First-principles data

Fe2LaO6Sr (R-3); r2SCAN+U; magnetic moment per atom 0.40 μ_B/atom
CoF5HMn2 (P2/m); r2SCAN+U (remark: the magnetic order is undecided); magnetic moment per atom 0.78 μ_B/atom
RuSiTi (Ima2); DFT-PBE; magnetic moment per atom 0.00 μ_B/atom
Co2O4V (R3m); DFT-r2SCAN; magnetic moment per atom 0.57 μ_B/atom; vs observed: Co2O4V (spinel, Fd-3m): saturation moment per atom = 0.03 μB (4 K)
Cl4Fe2O (Pmmn); DFT-r2SCAN; magnetic moment per atom 0.00 μ_B/atom
Bi4Pb5Pd (I4/m); DFT-PBE; magnetic moment per atom 0.00 μ_B/atom
AlCuLiNi (F-43m); DFT-r2SCAN; magnetic moment per atom 0.00 μ_B/atom
FeN3Ti3 (P4/mmm); DFT-r2SCAN (remark: the magnetic order is undecided); magnetic moment per atom 0.16 μ_B/atom